Calculated properties

- trigonal In4Ga2Se5S (P3m1, trigonal), neutral antisite Ga on the In sublattice (site 1 of 4), cell size N_atoms = 36: r2SCAN+D3(BJ) computed widest band gap in the vicinity of the Fermi level 0.886 eV, computed E_gap (HOMO-LUMO) 0.886 eV
- stannite Ag2ZnSnS4, Sn-site Ru, site fraction 1/4: HSE06 computed widest band gap in the vicinity of the Fermi level 0.841 eV, computed E_gap (HOMO-LUMO) 0.841 eV
- In3GaAl4N8 (Cm): RS-DDH computed widest band gap in the vicinity of the Fermi level 2.554 eV, computed E_gap (HOMO-LUMO) 2.554 eV
- cubic Cs2UBr6 (Fm-3m, cubic), neutral Cs vacancy defect, cell size N_atoms = 36: GGA-PBEsol computed widest band gap in the vicinity of the Fermi level 1.783 eV, computed E_gap (HOMO-LUMO) 0.000 eV